r²SCAN run on NaRa2NpO6 (Fm-3m, no. 225) finished: heat of formation = -2.86 eV/atom
r²SCAN run on AgMn2S4 (Fd-3m) finished: reflectivity (450 nm) = 33 %, reflectivity (550 nm) = 31 %, reflectivity (633 nm) = 30 %, reflectivity (650 nm) = 31 %
r2SCAN+rVV10 run on Al(NH3)2I3 (C2/m) finished: heat of formation = -0.62 eV/atom
r2SCAN+rVV10 run on Na4BaCl6 (Cmcm, no. 63) finished: electron effective mass along a = 0.51 mₑ, electron effective mass m_e* along the b direction = 0.98 mₑ